Q: What does DFT-PBE give for alarsite (AlAsO4) (+1.6% uniaxial deformation along [0001])?
A: The energy relative to the unstrained cell is 0.763 meV/atom and the uniaxial stress, positive in tension is 1.131 GPa.

Task: estimate the PET-OMat-S (machine-learned potential) result for a freestanding sheet of Fe2AsCl (ε_xx = +1.6%, other strain components zero, x ∥ shortest lattice vector).
Answer: energy relative to the unstrained cell 1.058 meV/atom and uniaxial stress, positive in tension 0.687 N/m

Task: estimate the DFT-PBE result for Ta2NbN3 (P-6, No. 174) ((0001)-plane biaxial strain: -3.6%, cell clamped out of plane).
Answer: energy relative to the unstrained cell 72.69 meV/atom and mean in-plane stress, positive in tension -30.10 GPa

Q: What does DFT (r2SCAN) give for ordered In0.5Al0.5As0.5Sb0.5 (R3m, No. 160) (-1% uniaxial deformation along [0001])?
A: The energy relative to the unstrained cell is 0.870 meV/atom and the uniaxial stress, positive in tension is -0.982 GPa.

Task: estimate the PET-OMat-S (machine-learned potential) result for spinel CdCr2S4 (Fd-3m) (+1% biaxial strain in the (001) plane, other dimensions held).
Answer: energy relative to the unstrained cell 1.976 meV/atom and mean in-plane stress, positive in tension 1.598 GPa

Q: What does DFT (r2SCAN) give for ordered Ba0.5Sr0.5ZrO3 (P4/mmm, No. 123) (biaxial ε_∥ = +3.6%, (001) plane)?
A: The energy relative to the unstrained cell is 38.38 meV/atom and the mean in-plane stress, positive in tension is 11.12 GPa.

Task: estimate the DFT (r2SCAN) result for Na2H3CO4F (P21/m, No. 11) (biaxial ε_∥ = -2%, (010) plane).
Answer: energy relative to the unstrained cell 3.591 meV/atom and mean in-plane stress, positive in tension -2.710 GPa

Q: What does DFT-PBEsol give for a sheet of Ti4SeS7 (+1.5% uniaxial strain along a shortest lattice vector, other dimensions held) (remark: doubtful: the cells may differ in a second way, such as a distortion that only some of them made, so their differences needn't come from the stated change)?
A: The energy relative to the unstrained cell is 0.882 meV/atom and the uniaxial stress, positive in tension is 1.034 N/m.

Q: What does PET-OMAD-S (machine-learned potential) give for In4GaAlN6 (Cm) (+1% uniaxial strain along [001])?
A: The energy relative to the unstrained cell is 0.736 meV/atom and the uniaxial stress, positive in tension is 1.660 GPa.

Q: What does PET-OMAD-S+D3(BJ) (machine-learned potential) give for ordered W0.5Mo0.5S2 (P-6m2, No. 187) (biaxial ε_∥ = +4.5%, (0001) plane)?
A: The energy relative to the unstrained cell is 59.08 meV/atom and the mean in-plane stress, positive in tension is 11.95 GPa.

Q: What does PET-MAD-S 1.6 (machine-learned potential) give for ordered CdSnS0.5Se1.5 (R3m, No. 160) ((10-10)-plane biaxial strain: +2%, cell clamped out of plane)?
A: The energy relative to the unstrained cell is 7.373 meV/atom and the mean in-plane stress, positive in tension is 1.927 GPa.

Task: estimate the PET-OMat-S (machine-learned potential) result for MoCo2 (Fd-3m, No. 227) ((001)-plane biaxial strain: +2.4%, cell clamped out of plane).
Answer: energy relative to the unstrained cell 19.41 meV/atom and mean in-plane stress, positive in tension 10.40 GPa

Q: What does EAM (force field) give for L10 NiFe (P4/mmm, No. 123) ((001)-plane biaxial strain: +1%, cell clamped out of plane)?
A: The energy relative to the unstrained cell is 4.207 meV/atom and the mean in-plane stress, positive in tension is 6.318 GPa.

Q: What does PET-OMAD-S (machine-learned potential) give for InGa3Al2N6 (P3m1, No. 156) (biaxial ε_∥ = +0.75%, (0001) plane)?
A: The energy relative to the unstrained cell is 1.504 meV/atom and the mean in-plane stress, positive in tension is 2.710 GPa.

Q: What does DFT (r2SCAN) give for ordered Sn0.5Ge0.125Si0.375 (Pmm2, No. 25) (biaxial ε_∥ = -1.2%, (010) plane)?
A: The energy relative to the unstrained cell is 3.486 meV/atom and the mean in-plane stress, positive in tension is -1.636 GPa.

Task: estimate the DFT-PBE result for a sheet of CuTe (+1.5% biaxial strain in its plane) (remark: doubtful).
Answer: energy relative to the unstrained cell 2.219 meV/atom